Task: estimate the r²SCAN, with independent particles result for TaNbMoSi6 (P2/m, no. 10).
Answer: extinction coefficient k of the film at 365 nm 2.61 and refractive index n of the film at 365 nm 4.08